Calculated properties

Compound; Symmetry; Functional; States at the Fermi level per eV per atom of its element (Sc 3d); States at the Fermi level per eV per atom of its element (Rh 4d); States at the Fermi level per eV per atom of its element (Al 3p)
ScRh5Al4; P4/mmm; DFT-r2SCAN; 0.37; 0.30; 0.15